Simulation summary

[PBEsol+D3(BJ)+U] SrZnO2 in R-3m, at 6 GPa (remark: without LO-TO splitting): maximum zone-center phonon frequency (no LO-TO splitting) = 809 1/cm
[DFT-HSE06] Li2TlBiI4Br2 in #1: calculated Eg^dir = 3.196 eV